DFT results

Compound & Symmetry & System & Functional & Remark & Result \\
\hline
Cu2AlBS4 & P1 & - & hybrid DFT (HSE06) & - & formation enthalpy -0.63 eV per atom \\
quaternary Heusler CrFeCoGe & #216 & - & r²SCAN+rVV10 & - & bulk modulus 217 GPa \\
SrZnGe2O6 & #148 & - & MACE-MPA-0 (machine-learned potential) & - & volume per atom 13.7 Å³/atom \\
Na5AgAs2S8 & Pm & +0.75% uniaxial strain along [010] & hybrid DFT (HSE06) & - & theoretical VBM–CBM gap 2.87 eV \\
Sc4PtInAlGa & #160 & - & DFT (r2SCAN) & - & theoretical VBM–CBM gap 0.00 eV \\
ordered Ta0.5Nb0.5B2 & #71 & - & DFT (PBEsol) & - & volume per atom 9.1 Å³/atom \\
FeMnPt3Ni & P4mm & at 2 GPa & PBEsol+DMFT & not the ground state & largest lasting magnetic moment of any d shell in the paramagnetic regime 3.665 Bohr magnetons; max. d-shell μ_inst 3.815 Bohr magnetons \\
K2PdS2 & Cmc21 & - & DFT (PBEsol) & - & Debye temperature derived from elastic moduli 237.1 K \\
VCu8 & #139 & uniaxial strain ε = +4.5% along [001] & DFT (r2SCAN) & not the ground state & magnetization M 0.31 Bohr magnetons per atom \\
FeCoNi2 & Pmm2 & - & MACE-MPA-0 (machine-learned potential) & without LO-TO splitting & top zone-centre optical mode 255 1/cm \\
Mg2CdZnO4 & #6 & uniaxial strain ε = +1.6% along [100] & DFT (PBEsol) & without LO-TO splitting & top zone-centre optical mode 581 1/cm \\
TaNbPt & #129 & - & hybrid DFT (HSE06) & - & theoretical VBM–CBM gap 0.00 eV \\
Ga2Te2ClBr & P-1 & P-1 order with 50% unlike pairs & rVV10 & - & formation enthalpy -0.68 eV per atom \\
In3Al2NSb4 & #5 & - & DFT (PBEsol) & - & R(589 nm) 44.28 %; index of refraction at 589 nm 4.386; extinction coefficient at 589 nm 1.574; index of refraction at 193 nm 0.854; extinction coefficient at 193 nm 2.165 \\
LiCoFeO3 & #5 & - & DFT (PBEsol) & doubtful: it relaxed to a cell whose proportions differ from the given one's by over 8% & formation enthalpy -1.33 eV per atom \\
Ag2GaBiGeO6 & #5 & - & LAK & doubtful: it includes the strain energy of another functional's geometry & formation enthalpy -1.29 eV per atom \\
V4PbC2As & P-6m2 & on the lattice of V4GaC2As & DFT (r2SCAN) & - & average nearest-neighbor distance ⟨d_NN⟩ 2.168 angstrom; average distance from the Pb site to its 12 nearest neighbors 2.922 angstrom \\
TiNbCo2Si4 & P-4m2 & - & WC & doubtful: the average over energy may be far from the value at the Fermi level itself, and can even change the other way & electronic DOS in a window of about ±0.2 eV centered on the Fermi energy 0.724 states/eV per atom \\
Y3BiO6 & #148 & - & DFT (r2SCAN) & - & G_Hill 56.12 GPa; VRH Young's modulus 148.7 GPa; stiffness matrix element C11 219.0 GPa; stiffness matrix element C12 88.18 GPa; stiffness matrix element C13 114.5 GPa \\
W2MoCo3 & #25 & - & HISS & - & theoretical VBM–CBM gap 0.00 eV \\
PdTiNi2Ge2 & #187 & - & rVV10 & - & formation enthalpy -0.17 eV per atom \\
C32H30O8S2 & P-1 & - & vdW-DF-cx & doubtful: the result may have an error that comes from the set-up or the analysis & conduction-band effective mass 4.34 mₑ \\
Pd2NiSi2 & #156 & - & OFR2 & doubtful: it includes the strain energy of another functional's geometry & formation enthalpy -0.11 eV per atom \\
ZrTi2Se6 & #162 & in the ZrSn2Se6 lattice & MS-PBEl & - & theoretical E_g (direct) 0.599 eV \\